crystal; symmetry; system; theory; remark; result; observed
AuTi4; Fmmm; -; DFT-r2SCAN; -; average DOS within approximately ±0.2 eV of the Fermi level 1.189 states/eV per atom; -
Y4STe5; C2/m; -; DFT-PBEsol; -; "average DOS within approximately ±0.2 eV of the Fermi level 0.198 states/eV per atom; Hill shear modulus 19.82 GPa; isotropic Young's modulus in the Voigt–Reuss–Hill (VRH) scheme 49.95 GPa; Poisson's ratio (Hill) 0.260; longitudinal wave velocity of the polycrystalline aggregate 3.340 km/s; transverse wave speed cT in a polycrystalline solid 1.902 km/s"; -
InCoMn2N; P4/mmm; -2% biaxial strain in the (001) plane; DFT-r2SCAN; doubtful: the result may owe much to the strain of another method's geometry; "average DOS within approximately ±0.2 eV of the Fermi level 0.492 states/eV per atom; spin polarization around the Fermi energy -27.24 %; largest local magnetic moment (spin contribution) 2.113 μB"; -
AlLiNb4C2; P-6m2; on the lattice of Nb4ZnAlC2; optB88-vdW; -; average DOS within approximately ±0.2 eV of the Fermi level 0.613 states/eV per atom; -
Ir6AgNi; P4/mmm; -; optB88-vdW; -; "average DOS within approximately ±0.2 eV of the Fermi level 1.595 states/eV per atom; spin polarization around the Fermi energy -16.31 %; largest local magnetic moment (spin contribution) 0.729 μB"; -
CdPtSn; F-43m; -; r2SCAN+rVV10; -; "average DOS within approximately ±0.2 eV of the Fermi level 0.377 states/eV per atom; average electron speed at the Fermi level 11.20 10⁵ m/s"; -
La3Li2Sn2; Immm; -2.4% biaxial strain in the (001) plane; DFT-r2SCAN; -; "average DOS within approximately ±0.2 eV of the Fermi level 0.923 states/eV per atom; strain energy 8.685 meV atom⁻¹; average in-plane stress (σxx + σyy)/2 (tensile > 0) -1.794 GPa"; -
InSbSTe2; Imm2; -; DFT-HSE06; -; average DOS within approximately ±0.2 eV of the Fermi level 0.372 states/eV per atom; -
TiWS2Se2; P-6m2; +2.4% biaxial strain in the (0001) plane; LDA (VWN); doubtful: the average over energy may be far from the value at the Fermi level itself, and can even change the other way; average DOS within approximately ±0.2 eV of the Fermi level 0.489 states/eV per atom; -
α-WB; I41/amd; at 10 GPa; DFT-PBEsol; -; average DOS within approximately ±0.2 eV of the Fermi level 0.289 states/eV per atom; -
Ir3Ta; I4/mmm; -; rev-vdW-DF2; -; average DOS within approximately ±0.2 eV of the Fermi level 0.551 states/eV per atom; -
PtSnTiTe6; Cm; -; rev-vdW-DF2; -; average DOS within approximately ±0.2 eV of the Fermi level 0.426 states/eV per atom; -
Co4Ni3Ag; P-4m2; -; DFT-PBEsol; -; "average DOS within approximately ±0.2 eV of the Fermi level 1.045 states/eV per atom; spin polarization around the Fermi energy -69.63 %; largest local magnetic moment (spin contribution) 1.670 μB"; -
Ni7Ta; I4/mmm; on the lattice of TaPd7; DFT-r2SCAN; -; "average DOS within approximately ±0.2 eV of the Fermi level 1.264 states/eV per atom; spin polarization around the Fermi energy -62.64 %; largest local magnetic moment (spin contribution) 0.907 μB"; -
ZnPd2Ag; Fm-3m; -; DFT-HSE06; -; average DOS within approximately ±0.2 eV of the Fermi level 0.136 states/eV per atom; -
CsNaMgPb; Ama2; -; DFT-r2SCAN; -; average DOS within approximately ±0.2 eV of the Fermi level 0.290 states/eV per atom; -
Hf2In2C; R-3m; -; MS-B86bl; -; average DOS within approximately ±0.2 eV of the Fermi level 0.365 states/eV per atom; -
Rh2Ta; Immm; on the lattice of TaPt2; DFT-PBEsol; -; "average DOS within approximately ±0.2 eV of the Fermi level 1.109 states/eV per atom; average electron speed at the Fermi level 3.130 10⁵ m/s"; -
Cu3AsSe4; P-43m; -; DFT-PBEsol; -; "average DOS within approximately ±0.2 eV of the Fermi level 0.416 states/eV per atom; Hill shear modulus 20.34 GPa; isotropic Young's modulus in the Voigt–Reuss–Hill (VRH) scheme 55.82 GPa; C11 91.01 GPa; C12 63.42 GPa; C44 26.39 GPa"; Cu3AsSe4 (I-42m): shear modulus = 25.2 GPa (298 K, ultrasound), Young's modulus = 70 GPa (298 K)
FeCo3Al2; P4/mmm; +1% uniaxial strain along [001]; PBEsol+SOC; -; "average DOS within approximately ±0.2 eV of the Fermi level 0.412 states/eV per atom; largest local magnetic moment (spin contribution) 2.763 μB; magnitude of the largest atomic orbital magnetic moment 0.051 μB"; -
lead dioxide; Fm-3m; -; WC; -; "average DOS within approximately ±0.2 eV of the Fermi level 0.302 states/eV per atom; average electron speed at the Fermi level 2.068 10⁵ m/s"; -
ZnScBi; P4/nmm; -; DFT-r2SCAN; -; average DOS within approximately ±0.2 eV of the Fermi level 0.471 states/eV per atom; -
GaMo4GeC2; P-6m2; -3% uniaxial strain along [0001]; DFT-PBEsol; -; "average DOS within approximately ±0.2 eV of the Fermi level 0.519 states/eV per atom; strain energy 7.428 meV atom⁻¹; uniaxial stress (tension positive) -5.750 GPa"; -
TaHfBa2O6; P4/mmm; -; vdW-DF-C09; -; average DOS within approximately ±0.2 eV of the Fermi level 0.224 states/eV per atom; -